Computed values

With GGA-PBE, we obtain for Ni2Sc5Y (Amm2) a net magnetic moment of 0.00 μB/atom.
With r²SCAN, we obtain for KMgAl2P3 (P42/mmc) a net magnetic moment of 0.00 μB/atom.
With r2SCAN+rVV10, we obtain for Hg2Br3Cl (Pmc21) a net magnetic moment of 0.00 μB/atom.
With r²SCAN, we obtain for NiRhZn2 (Fm-3m) a net magnetic moment of 0.00 μB/atom.
Calculations on NaYW2O8 (I-4) with r²SCAN yield a net magnetic moment of 0.00 μB/atom.
Calculations on FeLi3O4 (P2/c) with r2SCAN+U yield a net magnetic moment of 0.00 μB/atom.
With r2SCAN+rVV10, we obtain for BePdF6 (P1) a net magnetic moment of 0.00 μB/atom.
With r²SCAN, we obtain for Mn3Ba2As4 (Imm2) a net magnetic moment of 0.00 μB/atom.
With GGA-PBE, we obtain for SnIn3Rh2Lu3 (P-6) a net magnetic moment of 0.00 μB/atom.
With r2SCAN+rVV10, we obtain for CoBa2Sb2 (Ibam) a net magnetic moment of 0.00 μB/atom.
With GGA-PBE, we obtain for MoWTa3C4 (R3m) a net magnetic moment of 0.00 μB/atom.
Calculations on KV2F6 (P4/mmm) with GGA-PBEsol (remark: the magnetic order is undecided) yield a net magnetic moment of 0.00 μB/atom.
With GGA-PBE, we obtain for Co4Y5C8Cl2 (Amm2) a net magnetic moment of 0.00 μB/atom.
Calculations on HgBaF4 (I41/amd) with r2SCAN+rVV10 yield a net magnetic moment of 0.00 μB/atom.
Calculations on NbI3Br (Cm) with r2SCAN+D4 yield a net magnetic moment of 0.00 μB/atom.
With GGA-PBE, we obtain for Ta2C (Pnnm) a net magnetic moment of 0.00 μB/atom.
Calculations on Li4MnCu4P (P4/n) with r²SCAN yield a net magnetic moment of 0.42 μB/atom.
With r²SCAN, we obtain for NaH4BO4 (C2) a net magnetic moment of 0.00 μB/atom.
Calculations on tetragonal CsAuI3 (I4/mmm) with r²SCAN yield a net magnetic moment of 0.00 μB/atom.
Calculations on Mn5Na6Te8 (Cm) with r²SCAN (remark: the magnetic order is undecided) yield a net magnetic moment of 0.26 μB/atom.
Calculations on Y2Ni2Al (Immm) with r²SCAN yield a net magnetic moment of 0.00 μB/atom.
With r2SCAN+rVV10, we obtain for AuTlBr4 (C2/m) a net magnetic moment of 0.00 μB/atom.
With GGA-PBE, we obtain for KMnSe2 (I-4m2) a net magnetic moment of 1.00 μB/atom.
Calculations on AgTlTe (P63/mmc) with r2SCAN+rVV10 yield a net magnetic moment of 0.00 μB/atom.